DFT results

Crystal; Space group; Functional; Lattice constant a [Å]; Density [g/cm³]; Mean distance to the nearest neighbour [Å]; Shortest distance from Cl to its first shell of neighbours [Å]; Longest distance from Cl to its first shell of neighbours [Å]
AcSCl; F-43m, #216; r2SCAN meta-GGA; 7.059; 5.561; 3.057; 3.057; 3.057